Computed values

r2SCAN run on YAgSn2 (P4/mmm, no. 123), (110)-oriented surface finished: surface energy = 0.9 J/m²
PBEsol run on ordered Ta0.5Nb0.5MoB2 (Pm, no. 6) finished: incompressibility = 307 GPa
r2SCAN run on NbNiAl (F-43m, no. 216), (100)-oriented surface, spin polarisation off (remark: may be polar) finished: surface energy = 2.5 J/m²
r2SCAN run on NiSi4B28As30 (Cm, no. 8) finished: magnetization M = 0.0 μB per atom
r²SCAN+rVV10 run on K4CaI6 (R-3c) finished: density = 3.49 g/cm³, energy relative to competing phases = 14 meV per atom, cohesive energy (E_coh) = 3.06 eV per atom
r2SCAN run on Mg4Hf3N7 (R3), neutral N vacancy finished: ΔM_tot per vacancy = 0.00 μ_B
the study of a defect in HSE06 (with r²SCAN+rVV10's lattice and size correction) run on BiGaSe3 (Ama2), Se vacancy finished: HSE06 energy separation between the deepest anion vacancy level and the nearer band edge = 0.71 eV, donor ionisation energy E_C − E_D calculated with HSE06 = 1.21 eV
r²SCAN+rVV10 run on Pb7EuTh8Cl48 (P-3) finished: calculated band gap E_g = 1.0 eV
r2SCAN run on Bi12HfO20 (I23) finished: ΔH_f = -1.5 eV per atom
r²SCAN, against HSE06's band edges run on Cs3Ta2As4O12Cl (P21/m), Ge on As's site finished: donor level below the CBM = 2.38 eV, depth of the defect's deepest level from the nearer band edge = 2.10 eV, acceptor ionization energy = 2.10 eV
the study of a defect (r²SCAN, along one configuration coordinate) run on chalcopyrite CuGaS2 (I-42d, no. 122), nickel-on-copper substitution (Ni_{Cu}) finished: Huang-Rhys factor of the defect = 6.0, width of the acceptor-related luminescence band at room temperature = 0.23 eV
HSEsol run on ordered Ba0.5Ca0.5H2 (P4/nmm, no. 129) finished: average volume per atom = 15 Å^3/atom
r²SCAN+rVV10 run on TaVO2F6 (Amm2, no. 38), (010)-oriented surface finished: E_vac − E_VBM (semilocal DFT) = 10.13 eV, electron affinity (semilocal DFT) = 7.08 eV
r2SCAN run on Nb2WO8 (Pmmn) finished: ΔH_f = -2.7 eV per atom
r²SCAN+rVV10 run on CsRbWMo2Tc3Sb3Se3 (P21/m, no. 11) finished: elongation of the equilibrium crystal shape = 3.81, Wulff shape flatness = 1.06, surface area fraction of the dominant form on the equilibrium crystal shape = 29 %, nanoparticle formation energy (size 5 nm) = -0.396 eV per atom
r²SCAN+U run on CoVO4 (Imma, no. 74) finished: average volume per atom = 9 Å^3/atom
r2SCAN run on ordered CaHf0.5Zr0.5O3 (P21/c, no. 14) (remark: without LO-TO splitting) finished: top zone-centre optical mode = 783 1/cm
HSE06 run on ordered CsAcTa1.5Nb0.5O7 (P4mm, no. 99) finished: calculated band gap E_g = 3.1 eV
r2SCAN run on W2O5 (C2/c, no. 15), (40-1)-oriented surface (remark: perhaps lowered by a distortion) finished: surface energy = 0.9 J/m²
r2SCAN run on RuIr3 (R-3m, no. 166) finished: calculated band gap E_g = 0.0 eV
r2SCAN run on Cu3PSe2S2 (Pmn21) finished: clamped-ion permittivity ε_∞ computed with the r2SCAN functional = 9.94
r2SCAN run on Mg5Ag9 (Pmma, no. 51) finished: density = 7.31 g/cm³, energy relative to competing phases = 14 meV per atom, cohesive energy (E_coh) = 2.61 eV per atom, density of states at the Fermi energy = 0.30 per eV per atom
HSE06 run on Ga2AlS4 (R-3m) finished: calculated band gap E_g = 2.4 eV
HSE06 with spin-orbit coupling run on BiScS3 (Fddd) finished: calculated band gap E_g = 1.6 eV